Task: estimate the PBEsol result for SnZnPSb (Cc).
Answer: Hill shear modulus 31.22 GPa, isotropic Young's modulus in the Voigt–Reuss–Hill (VRH) scheme 79.41 GPa, Poisson's ratio (Voigt–Reuss–Hill average) 0.272, longitudinal acoustic velocity (polycrystalline average) 4.327 km/s, transverse elastic wave velocity in the polycrystal 2.422 km/s and Debye temperature Θ_D from the average sound velocity 270.0 K

Q: What does r2SCAN give for Pt at the Co position (site 1 of 3) in Co5IrSc6 (C2/m) (on 1 of 15 sublattice sites) (remark: doubtful)?
A: The total magnetic moment per cell is 3.897 Bohr magnetons.